Calculated properties

## +2 charge state of the peroxide created when holes self-trap in amorphous 1:2:1 In-Ga-Zn oxide, on atoms within a few Å of an O site at the top of the valence band, originally bonded to Zn at 1.89 Å, Zn at 1.92 Å, Zn at 1.94 Å, Fermi level at the conduction band minimum, against the perfect film
r2SCAN meta-GGA results
remark: a learned potential made the glass; not checked against measurements, and a related check on crystals missed; one site in one model; includes a lasting rearrangement of the glass; the holes would rather be in the valence band
defect formation energy, q = +2: 3.62 eV

## diamond cubic Si [Fd-3m], (N_Si–O_i) defect complex, charge 0, spin 1/2, about C1 symmetry, nucleus: Si with 4 Si at 2.35 to 2.36 Å, 3.72 Å from the atom with the most spin
HSE06 hybrid DFT results
remark: the isotropic part lacks core polarization
²⁹Si HFC Axx (principal value of smallest magnitude): -29.4 MHz
middle principal silicon-29 HFC value by magnitude: -30.8 MHz
largest-magnitude principal value of the ²⁹Si hyperfine tensor: -42.2 MHz